DFT results

crystal  space group  system  theory  result
Ni8N  Fm-3m  spins alternating (001) planes  DFT-PBEsol  volume 10.0 Å³ per atom
SnIn$_{3}$Pt$_{4}$  Fmmm  lattice parameters set to Pt$_{4}$In$_{3}$Ga values  DFT-PBEsol  elastic Debye temperature 174.9 K
In$_{5}$Ti$_{4}$Zn  P4/mmm  -  vdW-DF3-opt2  formation energy -0.08 eV per atom
Zn$_{3}$Ni$_{2}$Ta  P4/mmm  -  hybrid DFT (HSE06)  calculated band gap 0.00 eV